With r2SCAN with spin–orbit coupling, we obtain for Cu4Mo5O17 (P-1, triclinic) (remark: The undoped crystal's own electrons and holes change the coefficient by 10 μV/K or more up to 10¹⁸ per cm³ at 600 K and up to 10²⁰ at 900 K, and the second set's often at heavier doping and lower temperature too. Those values, of which some even have their sign reversed, hang on the gap, and on giving electrons and holes the same relaxation time. r2SCAN usually makes a gap too narrow. HSE06 gives these bands a gap of 1.65 eV; The holes are so heavy that they may hop rather than move in bands, which the calculation assumes) an undoped conductivity σ divided by scattering time τ at 900 K of 0.024 ×10¹⁸ per Ω m s. Calculations on the 193Ir Mössbauer effect in SrRuIrSn2 (P4/nmm, tetragonal) with r2SCAN meta-GGA yield a ΔE_Q(Ir) of -0.89 mm/s, an EFG tensor eigenvalue V_zz for Ir of -5.78 ×10²¹ V/m² and an Ir quadrupolar asymmetry parameter η_Q of 0.00. With r2SCAN meta-GGA, we obtain for HoPt (Pnma, orthorhombic) an EFG tensor eigenvalue V_zz for Pt of -17.6 ×10²¹ V/m² and a Pt quadrupolar asymmetry parameter η_Q of 0.82. With r2SCAN+rVV10, we obtain for AgCuPSe4 (I-4) a square root of the per-axis mean-square displacement (MSD) of Ag at 0 K of 0.055 Å, a square root of the per-axis mean-square displacement (MSD) of Cu at 0 K of 0.053 Å, a square root of the per-axis mean-square displacement (MSD) of P at 0 K of 0.050 Å and a square root of the per-axis mean-square displacement (MSD) of Se at 0 K of 0.050 Å. Calculations on Cr4Mn (I4/m, tetragonal) with r2SCAN with spin–orbit coupling yield a magnetic anisotropy energy density of -0.0005 MJ/m³ and a magnetic anisotropy ΔE of 0.00 meV per magnetic atom. With r2SCAN meta-GGA, we obtain for the 197Au Mössbauer effect in Pd8AuBi2 (C2/m, monoclinic) a ΔE_Q(Au) of -0.51 mm/s, an EFG tensor eigenvalue V_zz for Au of -4.66 ×10²¹ V/m² and an Au quadrupolar asymmetry parameter η_Q of 0.36. With r2SCAN meta-GGA, we obtain for MgTi2In2 (P4/mbm, tetragonal) (remark: The state that began with all its spins parallel has moments of quite other sizes, and lies 54 meV per spin above this order in r2SCAN, which is far less than in the model. So its spins don't follow the model, and none of these values can be relied on) a Néel temperature of 333 K and a T_ord (mean field) of 587 K. Calculations on a random alloy of Gd2.667Y0.333GaO6 (Cmc21) with r2SCAN meta-GGA yield a mixing enthalpy of 0.7 meV/atom and a spin magnetisation per atom of 0.00 μB/atom. With r2SCAN meta-GGA, we obtain for LaIrGa (P63/mmc, hexagonal) an Ir quadrupolar coupling constant C_Q (absolute value) of 626 MHz and a highest-frequency Ir NQR line of 313 MHz. With r2SCAN with spin–orbit coupling, we obtain for MnCu2Au2 (C2/m, monoclinic) a μ_orb of Mn (spins ∥ [0.34 0 1]) of -0.010 μ_B and an orbital magnetic moment of manganese with spins along the b axis of 0.000 μ_B. With r2SCAN meta-GGA, we obtain for Mn4AuGeN2 (P-6m2, hexagonal) an EFG tensor eigenvalue V_zz for Au of -7.36 ×10²¹ V/m², an Au quadrupolar asymmetry parameter η_Q of 0.71, an Au quadrupolar coupling constant C_Q (absolute value) of 97.3 MHz and a highest-frequency Au NQR line of 52.6 MHz. With r2SCAN+rVV10, we obtain for Pm-3m TbHg(100) on Fd-3m MgAl2O4(100) a dipole-induced potential shift at the interface of -0.32 eV. With r2SCAN meta-GGA, we obtain for substitutional magnesium on the aluminum site paired with an aluminum monovacancy in rhombohedral LaAlO3 (remark: the host may rearrange around Mg_Al–v_Al(+2); a level of Mg_Al–v_Al may be missing) a metastable transition level ε(2+/1+) measured from the VBM of -0.07 eV. Calculations on Al4CON2 (I-42m, tetragonal) with r2SCAN meta-GGA (remark: signs depend on the cell's orientation) yield a Pockels tensor component r41 of -0.64 pm/V and a Pockels tensor component r63 of -0.62 pm/V. With r2SCAN meta-GGA, we obtain for WCo4Ni15 (P4/mmm, tetragonal) an EFG tensor eigenvalue V_zz for W of 0.10 ×10²¹ V/m². With r2SCAN meta-GGA, we obtain for Y4ZrCu5 (P4/mmm, tetragonal) a Curie temperature (Tc) of 73 K. Calculations on C12H16ClN (P21) with r2SCAN+rVV10 yield a ⟨q_Bader⟩(C) of 0.01 e and a ⟨q_Bader⟩(H) of 0.10 e. With r2SCAN with spin–orbit coupling, we obtain for Fe5CoIr6 (C2/m) a μ_orb of Co (spins ∥ [−0.49 0 1]) of 0.077 μ_B. Calculations on Sr3Pt2Al2 (Pbcm, orthorhombic) with r2SCAN meta-GGA yield an EFG tensor eigenvalue V_zz for Pt of 31.4 ×10²¹ V/m² and a Pt quadrupolar asymmetry parameter η_Q of 0.61. With r2SCAN meta-GGA, we obtain for Ca2IrPd3Ge4 (P-4m2, tetragonal) an EFG tensor eigenvalue V_zz for Ir of -0.57 ×10²¹ V/m² and an Ir quadrupolar asymmetry parameter η_Q of 0.00. With r2SCAN meta-GGA, we obtain for Zn2Sn2As3N (C2) a square root of the per-axis mean-square displacement (MSD) of Zn at 0 K of 0.047 Å, a square root of the per-axis mean-square displacement (MSD) of Sn at 0 K of 0.037 Å, a square root of the per-axis mean-square displacement (MSD) of As at 0 K of 0.041 Å and a square root of the per-axis mean-square displacement (MSD) of N at 0 K of 0.055 Å. Calculations on NaFeS2 (C2/m, monoclinic) with r2SCAN with spin–orbit coupling yield a μ_orb of Fe (spins ∥ [0.28 0 1]) of 0.032 μ_B and an orbital moment μ_L of Fe with magnetisation parallel to [3 0 −1] of 0.032 μ_B. With HSE06 hybrid DFT, we obtain for interstitial Co in amorphous ZnSnO3 (remark: this method missed its lab check; a learned potential made the glass) a SD of vertical charge transition level from E_VBM across defect sites (q: +4 → +3) of 0.26 eV and a SD of vertical charge transition level from E_VBM across defect sites (q: +3 → +2) of 0.22 eV. Calculations on HfTi2 (P6/mmm, hexagonal) with r2SCAN meta-GGA (remark: The state that began with all its spins parallel has lost its moments, and lies 15 meV per spin above this order in r2SCAN, which is far less than parallel spins do in the model. So its spins don't follow the model, and none of these values can be relied on) yield a Weiss temperature of -178 K and a max. magnon speed of 130 km/s. With r2SCAN+rVV10 shifted to the HSE06 gap, we obtain for PbS (P63/mmc, hexagonal) a linear absorption coefficient (direct transitions, 589 nm) of 4.6 per μm. Calculations on CrMnB (Fddd, orthorhombic) with r2SCAN with spin–orbit coupling yield a Mn orbital moment for magnetization along the c axis of 0.011 μ_B and an orbital magnetic moment of manganese with spins along the b axis of 0.011 μ_B. Calculations on CoNi2Pt (P4/mmm) with r2SCAN meta-GGA yield an EFG tensor eigenvalue V_zz for Pt of -1.61 ×10²¹ V/m² and a Pt quadrupolar asymmetry parameter η_Q of 0.00. With r2SCAN meta-GGA, we obtain for La6ZnSi2 (Immm, orthorhombic) an elastic stiffness C22 of 67.8 GPa. Calculations on substitutional cobalt on the niobium site in a-O-Nb (28.6 at.% Nb, balance O) (arithmetic mean over sites) with HSE06 hybrid DFT (remark: this method failed its lab check; a learned potential made the glass; the carrier often lies away from the defect) yield a transition level ε(3-/4-) measured from the VBM of 4.23 eV and a transition level ε(3-/4-) measured down from the CBM of 0.08 eV. With r2SCAN+rVV10, we obtain for CsCeAuSe3 (Cmcm, orthorhombic) an EFG tensor eigenvalue V_zz for Au of -9.33 ×10²¹ V/m² and an Au quadrupolar asymmetry parameter η_Q of 0.02. With r2SCAN with spin–orbit coupling, we obtain for Fe2Al (Immm, orthorhombic) a Fe orbital moment for magnetization along the c axis of 0.069 μ_B, an Al orbital moment for magnetization along the c axis of -0.002 μ_B, a local orbital moment on Fe for spin quantisation along the a axis of 0.059 μ_B and a local orbital moment on Al for spin quantisation along the a axis of -0.004 μ_B. With HSE06 with spin–orbit coupling, we obtain for hole carriers in CuIn2AsS2 (I-4m2, tetragonal) a 300 K Seebeck coefficient when doped to 1e+18 carriers per cubic centimeter of 544 μV/K, a 300 K Seebeck coefficient when doped to 1e+19 carriers per cubic centimeter of 350 μV/K, a 300 K Seebeck coefficient when doped to 1e+20 carriers per cubic centimeter of 183 μV/K and a 300 K Seebeck coefficient when doped to 1e+21 carriers per cubic centimeter of 73 μV/K.